formula; system; functional; remark; smallest pseudocubic lattice constant [Å]; pseudocubic lattice parameter b_pc, with a_pc ≤ b_pc ≤ c_pc [Å]; largest pseudocubic lattice parameter [Å]
Lu-doped m-ZrO2 (P21/c), 6.25 cat% Lu, with 1.56% compensating O vacancies; in-plane lattice fixed to the polar phase's (001) plane at +2% biaxial strain, most stable orientation of this phase, one Zr30Lu2O63 special quasirandom structure; LDA; not checked against measurements; 5.121; 5.127; 5.320